compound, space group, method, remark, highest phonon wavenumber at q = 0 (without LO–TO splitting) [cm-1]
HfPtPdCu, I-4m2, PET-MAD-S 1.6 (machine-learned potential), without LO-TO splitting, 182
As4CaCo4La, P4/mmm, PET-OMat-S (machine-learned potential), without LO-TO splitting, 265
Pt2AuSn6, P-31m, PBEsol, without LO-TO splitting, 172
LaYCo2, Amm2, PBEsol, without LO-TO splitting, 218
Au2NiSn4, C2/m, PBEsol, without LO-TO splitting, 205
Sc3NiZn2, P4/mmm, PBEsol, without LO-TO splitting, 256
BaF12V2, P1, PET-MAD-S 1.6+D3(BJ) (machine-learned potential), without LO-TO splitting, 788
La3NiRh2Sn3, P-62m, PET-OMat-S (machine-learned potential), without LO-TO splitting, 186
BaGeRhSr, R3m, PBEsol, without LO-TO splitting, 218
Sc2Se3, P2_1/m, PBEsol, without LO-TO splitting, 308
MgZn2WN4, I-42m, PBEsol, without LO-TO splitting, 885
SbSiV, P4/nmm, PBEsol, without LO-TO splitting, 400
AsBBaIr2, I4mm, PBEsol, without LO-TO splitting, 491
CaLaRh4In2, P-6m2, PET-OMAD-S (machine-learned potential), without LO-TO splitting, 221
AlInSe2, R3m, PBEsol, without LO-TO splitting, 342
CuSbSe, Pmn2_1, PET-MAD-S 1.6 (machine-learned potential), without LO-TO splitting, 196